DFT results

[transition-state theory on rev-vdW-DF2//r2SCAN+rVV10 (no better than guessing on published processes)] bare Rh(111) versus amorphous SiO2 with 4.1 OH per nm², initial uptake of RuO4 with no inhibitor, precursor at 10 Pa (remark: this method missed its lab check on sticking probabilities; first steps on ideal surfaces, not a film's selectivity; one patch of a glass that a learned potential made; the limits are for a further step that takes 1 s or no time; the slab has a lower form; this approach missed its lab check on selectivity; uptake on Rh(111) may be too high): lower bound on the uptake rate on Rh(111) relative to that on SiO₂ at 150 °C, as log10 = 12.2, lower bound on the uptake rate on Rh(111) relative to that on SiO₂ at 250 °C, as log10 = 10.7, lower bound on the uptake rate on Rh(111) relative to that on SiO₂ at 350 °C, as log10 = 9.6, upper bound on log10 of the uptake-rate ratio, Rh(111) to SiO₂, at 150 °C = 24.7, upper bound on log10 of the uptake-rate ratio, Rh(111) to SiO₂, at 250 °C = 23.1, upper bound on log10 of the uptake-rate ratio, Rh(111) to SiO₂, at 350 °C = 21.9